Simulation summary

Within r2SCAN+rVV10, magnesium trifluoromethanesulfonate (MgC₂S₂O₆F₆) (R3̄) is found to have a pressure dependence ∂νi/∂P of the highest-frequency vibration of 0.5 cm-1/GPa, a γi of the highest-frequency mode of 0.01, a lowest Grüneisen parameter among modes from 50 cm-1 upward of -0.11 and a B0 of 17 GPa.
Within r²SCAN, Ga₂GeO₅ (Pnnm) is found to have a pressure dependence ∂νi/∂P of the highest-frequency vibration of 5.6 cm-1/GPa, a γi of the highest-frequency mode of 0.78, a lowest Grüneisen parameter among modes from 50 cm-1 upward of -4.7 and a B0 of 133 GPa.